* intermetallic CuAl₂ (I4/mmm, tetragonal): r2SCAN meta-GGA states at the Fermi level 0.34 per eV per atom
* Mg6AlBi (Amm2): r2SCAN meta-GGA states at the Fermi level 0.36 per eV per atom
* Sn (P6₃/mmc, hexagonal): r2SCAN meta-GGA states at the Fermi level 0.53 per eV per atom
* intermetallic CaMgGa₃ (Cmcm, orthorhombic): r2SCAN meta-GGA states at the Fermi level 0.38 per eV per atom